{"compound": "MgSc2Ru", "space_group": "P4/mmm, tetragonal", "method": "DFT-LDA", "formation energy per atom [eV atom⁻¹]": -0.39}
{"compound": "Ag4SrP2", "space_group": "R-3m, rhombohedral", "method": "HSE06 hybrid DFT", "formation energy per atom [eV atom⁻¹]": -0.32}
{"compound": "NiAgSn", "space_group": "I4/mmm", "method": "r2SCAN meta-GGA", "formation energy per atom [eV atom⁻¹]": 0.07}
{"compound": "YRu2B2", "space_group": "I4/mmm, tetragonal", "method": "MS1", "formation energy per atom [eV atom⁻¹]": -0.44}